Computed values

## K<sub>2</sub>AgVSe<sub>4</sub> (Fddd), (100) surface, thickness t = 7.3 Å
PBEsol results
net magnetic moment μ: 0.10 μB per atom

## Mg<sub>2</sub>ZrSnO<sub>6</sub> (R3), neutral vacant Mg site (site 2 of 2), 40-atom simulation cell
PBEsol results
total spin magnetic moment of the cell: 2 μ_B
largest atomic spin magnetic moment: 0.248 μ_B

## La<sub>4</sub>Te<sub>7</sub> (Cmm2), Br substituting for Te (5-fold site), substitution level 1/21
HISS results
average DOS within approximately ±0.4 eV of the Fermi level: 0.137 states/eV per atom

## PdAu<sub>2</sub>In (P4/mmm), Ni substituting for Au, substitution level 1/16
PBEsol results
average DOS within approximately ±0.4 eV of the Fermi level: 0.414 states/eV per atom

## MoRh<sub>3</sub>Zn<sub>2</sub> (P4/mmm), (101) surface, thickness t = 10.9 Å
OFR2 results
average DOS within approximately ±0.2 eV of the Fermi level: 0.715 states/eV per atom

## CaBe<sub>2</sub>P<sub>2</sub> (P-3m1), (11-20) surface, thickness t = 9.3 Å
rSCAN results
ionization potential: 4.26 eV

## SrZn<sub>4</sub>Si<sub>3</sub> (P4/mmm), Ba substituting for Sr, substitution level 1/4
r2SCAN results
energy of substitution: 0.05 eV

## ZrTa5Mo6 (C2/m), neutral Ta vacancy (site 3 of 3), 24-atom cell
vdW-DF3-opt1 results
average DOS within approximately ±0.4 eV of the Fermi level: 0.998 states/eV per atom